Computed values

Formula	Space group	System	Method	Remark	Result
GaN	P63mc, #186	(0001) I1 intrinsic stacking fault, ε_zz = −3% (z ∥ plane normal), enthalpy at the corresponding fixed σ_zz	HSE06 on r²SCAN geometries	-	step in an electron's potential energy across the fault (going towards the cation face) -0.138 eV
Al(C2H5)Cl2 dissociation into AlCl2 and C2H5 on the Al-terminated (110) surface of γ-TiAl	-	-	optB88-vdW//rev-vdW-DF2	this method puts whole depositions too far uphill	reaction energy (each species adsorbed separately) 0.31 eV
clean copper (111) surface	-	bis(cyclopentadienyl)ruthenium adsorbed on a full inhibitor layer of butylphosphonic acid (bound by BuPO3H2 → PC4H10O3* + ½ H2; 5.4 per nm²), less one molecule per cell,, 1.48 nm² supercell, gas pressure 10 Pa	transition-state theory on r²SCAN+rVV10	not checked against measurements; the reference layer relaxed to a lower form; with estimated vibrations	log10 of the equilibrium fractional coverage by the intact molecule, ignoring reactions (250 °C) -8.3
a-InGaZnO4 model prepared by cooling at 3 K/ps	-	In atom (with a share of the trapped electrons; neighbours O at 2.18, 2.24, 2.40, 2.44 and 2.44 Å; nearest metal Ga at 2.64 Å; 4.46 Å from the defect) at interstitial H (charge -1; as a hydroxyl; nearest metals Ga at 2.4 Å, Zn at 2.6 Å, Ga at 2.6 Å, In at 2.7 Å and In at 2.9 Å)	r2SCAN	a learned potential made the glass; metals trap two of the electrons, and in HSE06 such forms are almost never as stable as charge +1; includes a lasting rearrangement of the glass	gain of s electrons in the atom's sphere (relative to the same atom without the defect) 0.16
OH-terminated amorphous SiO2 (4.1 OH nm⁻²)	-	reaction O-H* + Mo(C6H6)2 → O-Mo(C6H6)(C6H6·H)* at a full inhibitor layer of bis(dimethylamino)dimethylsilane (bound by SiMe2(NMe2)2 + H* → SiC4H12N* + C2H7N; 2.1 per nm²), less one molecule per cell,, 1.45 nm² surface unit cell	r²SCAN+rVV10	not checked against measurements; a structure isn't fully relaxed; one patch of a glass that a learned potential made; the reference layer relaxed to a lower form; the slab has a lower form	reaction energy (from the separated reactants to the adsorbed products) -0.37 eV
outward diffusion of O at the Si-terminated IrSi(011) surface	-	axes b < a < c, 1.3 O atoms/nm², from its most stable site 2.15 to 4.3 Å deep to that up to 2.15 Å deep	RPBE + harmonic transition-state theory on rescaled rev-vdW-DF2 geometries and vibrations	not checked against measurements; a whole plane shifted sideways, so it may depend on the slab's size	log10 of the rate constant in s⁻¹ (200 °C) 7.5; log10 of the rate constant in s⁻¹ (300 °C) 8.4; log10 of the rate constant in s⁻¹ (400 °C) 9.0
β-Si3N4	-	N-site Br, 2c site, 3-fold coordinated by silicon, average site–Si distance 1.73 Å	G₀W₀@r²SCAN + r²SCAN relaxation energies	the host's gap may be too narrow; not converged with the cell's size; not checked against measurements	transition level above valence band (+2/+1) 2.90 eV; transition level above valence band (+1/0) 3.26 eV
gas-phase dissociation SnH2Et2 → SnHEt2 + H	-	-	r²SCAN-D4//ωB97X-D3(BJ)	not checked against measurements	bond dissociation energy at 0 K 3.09 eV
monoclinic ZrO2, space group P21/c, doped with barium (3.12% of cation sites) and containing 1.56% compensating oxygen vacancies	-	in-plane cell vectors of the polar phase's (001) plane scaled by +3% biaxial strain, own orientation of lowest energy, one special quasi-random Zr31BaO63 cell	r²SCAN+rVV10	-	effective coordination number of Ba 5.8; mean bond length of Ba 2.549 Å; effective coordination number of Zr 6.5; mean bond length of Zr 2.142 Å; effective coordination number of O 3.3; mean bond length of O 2.146 Å
oxygen-deficient, aluminum-doped HfO2 in the polar Pca21 structure (compensating vacancies on 3.12% of O sites, dopants on 12.5% of cation sites and filling adjacent cation layers one by one along the c axis)	-	0 GPa, relaxed Hf28Al4O62 supercell, single domain, 1-axis on the long axis, 3-axis on the polarization vector as defined from cubic fluorite	PBEsol	not checked against measurements	elastic constant C11 281 GPa; elastic constant C22 368 GPa; elastic constant C33 367 GPa; elastic constant C23 124 GPa; elastic constant C13 76 GPa; elastic constant C12 115 GPa
OH-terminated amorphous Al2O3 (7.2 OH nm⁻²)	-	reaction O-H* + Mo(NtBu)2(NMe2)2 → O-Mo(NtBu)2(NMe2)* + HNMe2 (Mo(NtBu)2(NMe2)2 = bis(tert-butylimido)bis(dimethylamido)molybdenum) at a full inhibitor layer of acetylacetone (enol) (bound by Hacac + OH* → C5H7O2* + H2O; 3.6 per nm²), less one molecule per cell,, 1.11 nm² supercell, gas pressure 10 Pa	transition-state theory on optB88-vdW//r²SCAN+rVV10	not checked against measurements; a lower path may exist; one patch of a glass that a learned potential made; the slab has a lower form; with estimated vibrations	log10 of the reverse rate constant in s⁻¹ (250 °C) 8.8; log10 of the reaction probability per collision (250 °C) -17.2
monoclinic ZrO2	P21/c	F on O's site next to N on O's site, in its lowest form at each charge	r2SCAN	the pair may not be bound; its two charges lie on unlike sites or axes; not checked against measurements	transition level above valence band (+3/0) 0.87 eV; pressure coefficient of the transition level's height above the valence band (+3/0) -2 meV/GPa; pressure coefficient of the transition level's depth below the conduction band (+3/0) 3 meV/GPa
m-HfO2	-	Hf-site Au, charge +2, spin 1/2, about C1 symmetry, nucleus: O with 1 Au at 2.07 Å and 3 Hf at 2.23 to 2.54 Å, 2.55 Å from the atom with the most spin	r²SCAN on HSE06 geometries	-	quadrupole coupling eQVzz/h of ¹⁷O -7.81 MHz; net spin on the atom (in its Voronoi cell) 0.063 electrons
amorphous In-Ga-Zn-O (In:Ga:Zn = 2:1:1)	-	O atom (bonded to 2 In and 1 Ga; 3.74 Å from the defect) at an O vacancy (charge 0; the missing O was bonded to 4 In; nearest metals In at 1.7 Å, In at 1.9 Å, In at 2.4 Å, In at 2.7 Å and In at 3.6 Å)	r2SCAN	such values missed their lab check; a learned potential made the glass	quadrupole coupling C_Q of ¹⁷O 3.83 MHz; field-gradient asymmetry η 0.37
N on O's site in amorphous In-Ga oxide (In:Ga = 3:1)	-	at an O site originally bonded to In at 2.13 Å, In at 2.21 Å, In at 2.31 Å, In at 2.64 Å	HISS	a learned potential made the glass; not checked against measurements, and a related check on crystals missed; one site in one model	reaction energy of filling the O vacancy (negative if favourable) (from ½N2, charge 0 when empty and -1 when filled, Fermi level at the conduction band minimum) 0.31 eV; reaction energy of filling the O vacancy (negative if favourable) (from ½N2, charge +2 when empty and -1 when filled, Fermi level at the conduction band minimum) 1.02 eV
diamond-cubic Ge	-	interstitial H, total magnetic moment 1 μB for q = 0 and 0 μB for q = -1, metastable configuration at q = 0	DD-r²SCAN	one charge is never the lowest (negative U)	mass-weighted displacement ΔQ between the charge states (0/-1) 2.25 amu^½ Å; largest displacement of an atom between the charge states (0/-1) 0.16 Å
gas-phase ion-pair formation e⁻ + MoMeCl → MoMe⁺ + Cl⁻ + e⁻	-	-	r²SCAN-D4//ωB97X-D3(BJ)	not checked against measurements	thermochemical threshold energy at 0 K 8.03 eV
Ag substituting for Mo at the (112)[1-10] symmetric tilt grain boundary in C11b MoSi2	-	2.44 solute atoms per nm²	r²SCAN + Landauer transport	this method missed its lab check on pure metals' clean boundaries; the functionals differ widely on the added resistance; may not be converged; sensitive to the cell, as the crystal has few channels	specific resistance added to the clean boundary's -3 fΩ m²; specific resistance 11.9 fΩ m²; mean electron reflection probability 60.7 %; Landauer conductance per area 0.05108 ×10¹⁵ S/m²
RhAl	Pm-3m, #221	vanadium on a rhodium site at an antiphase domain boundary lying on (110), displacement vector 1/2[1-11], after lateral displacement from the ideal structure	r2SCAN	-	magnetic moment of V (on the site nearest the fault plane) 2.35 μB; magnetic moment of V (far from the fault) 2.22 μB
N vacancy close to the Si(001)/Si4O5N2 interface	-	3.7 Å deep in the a-Si4O5N2 layer measured from interface 2, bonded to 3 Si	HISS	one site in one model; shallow levels aren't counted; the defect moves or rebonds away from this site	stable charge across the gap of Si 1 e
bare Mo(110) substrate	-	ordered monolayer of the carboxylic acid C12H24O3 (R-COOH → RCOO* + ½ H2, R = 11-hydroxyundecyl), 4.77 molecules per square nanometre, with 1 in the computational cell	optB88-vdW on rev-vdW-DF2 geometries	not checked against measurements; a carboxylate has bent over, and binds through its carbon too	reaction energy per molecule (from the uncoated surface and the gas, negative if favourable) -3.58 eV
gas-phase dissociative ionization e⁻ + BMe2(O2CH) → BMe(O2CH)⁺ + CH3 + 2 e⁻	-	-	r²SCAN-D4//ωB97X-D3(BJ)	not checked against measurements	thermochemical threshold energy at 0 K 10.43 eV
MoO2(HCl)NCl* dissociation to MoO2NCl* + HCl* on β-Mo2N(001) (Mo/N termination)	-	-	harmonic transition-state theory on rev-vdW-DF2	this method missed its lab check on barriers; only an estimate, as no saddle converged	log10 of the forward rate constant in s⁻¹ (200 °C) 9.9; log10 of the forward rate constant in s⁻¹ (300 °C) 10.2; log10 of the forward rate constant in s⁻¹ (400 °C) 10.5; log10 of the backward rate constant in s⁻¹ (300 °C, per site at unit coverages) 8.3
clean ruthenium (0001) surface	-	reaction Hf(NEtMe)4 → Hf(NEtMe)3* + NEtMe* (Hf(NEtMe)4 = tetrakis(ethylmethylamido)hafnium) at a full inhibitor layer of acetic acid (bound by AcOH → C2H3O2* + ½ H2; 7.6 per nm²), less one molecule per cell,, 1.57 nm² supercell, gas pressure 10 Pa	transition-state theory on rev-vdW-DF2//r²SCAN+rVV10	not checked against measurements; from a constrained structure, not a true saddle; with estimated vibrations	log10 of the rate constant of the reaction from the adsorbed state in s⁻¹ (250 °C) -27.9
the aqueous oxidation of the Si-Si bond of SiH2(OH)-Si(SiH3)(GeH3)2 (a cluster model of SiGe) by HO2⁻	-	3 further explicit waters, etchant at 1 mol/L, multistep oxidation	PBE0-D3(BJ)/SMD//B3LYP-D4	this method missed its lab check	Gibbs energy of the reactant complex relative to the separated reactants (25 °C) -10.8 kJ/mol; Gibbs energy of the first transition state relative to the separated reactants (Si-O forms, 25 °C) 25.4 kJ/mol; Gibbs energy of the intermediate relative to the separated reactants (adduct, 25 °C) 4.8 kJ/mol; Gibbs energy of the second transition state relative to the separated reactants (Si-O forms, Si-Si breaks, O-O breaks and H transfer, 25 °C) 17.6 kJ/mol; Gibbs energy of the product complex relative to the separated reactants (25 °C) -490.6 kJ/mol
bare TiN(100)	-	full inhibitor layer of trimethylamine (bound by NMe3 → C3H8N* + ½ H2), 1.78 nm² cell, 2.8 molecules per nm²	optB88-vdW//r²SCAN+rVV10	r2SCAN+rVV10 missed its lab check on layers' densities and losses; its electronic state is in doubt; this layer may not form	mean reaction energy per molecule -0.45 eV; reaction energy of putting back the most weakly held molecule -0.39 eV
Cu interstitial in a-MgAl2O4	-	q = +1 e, Fermi level in mid-gap, arithmetic mean over the global-minimum sites of the cells	r2SCAN	not checked against measurements; a learned potential made the glass	solution energy (against bulk Cu) 1.37 eV; solution energy (against a free Cu atom) -2.53 eV
N substituting for O, with H added, near the a-Al2O3/a-InGaZnO4 interface	-	within non-crystalline InGaZnO4, 2.7 Å from interface no. 2	TASK	one site in one model; shallow levels aren't counted; includes a wider rearrangement of the stack; its depth differs with its charge	stable charge with the Fermi level at the VBM of amorphous InGaZnO4 4 e; stable charge with the Fermi level at the CBM of amorphous InGaZnO4 0.00 e
P21/c monoclinic phase of Hf0.5Zr0.5O2 with Ti dopants occupying 25% of cation sites	-	fully relaxed Hf12Zr12Ti8O64 supercell, one special quasi-random structure	HSE06 on r²SCAN+rVV10 geometries	not checked against measurements	energy relative to the polar Pca21 phase -84.1 meV per formula unit
gaseous GeH2(py)	-	name: dihydrido(pyridine)germanium	binary-encounter-Bethe (BEB) theory on Hartree-Fock orbitals with an ωB97M-V threshold	not checked against measurements	total electron-impact ionization cross section at 50 eV 16.1 Å²; total electron-impact ionization cross section at 70 eV 16.6 Å²; total electron-impact ionization cross section at 100 eV 15.8 Å²; total electron-impact ionization cross section at 200 eV 12.3 Å²; total electron-impact ionization cross section at 500 eV 7.07 Å²; total electron-impact ionization cross section at 1000 eV 4.26 Å²
O adatom on Rh(111) precovered with 7.9 O atoms per nm²	-	1.01 nm² surface supercell	r²SCAN+rVV10//rev-vdW-DF2	the same calculation in rev-vdW-DF2 missed its lab check on clean surfaces; the slab's lower magnetic state isn't used	formation energy (against H2O(g) and H2(g)) 1.22 eV; change in adsorption energy from the clean surface (positive if weaker) 1.05 eV
interstitial Ge in a-SiN:H with 20 at.% H	-	q = +2 e, Fermi level in mid-gap, arithmetic mean over the global-minimum sites of the cells	DD-PBE0 on r²SCAN geometries	not checked against measurements; the glass is a bond-switching model; the guest binds to a flaw of the glass in some cells	solution energy (against a free Ge atom) -0.93 eV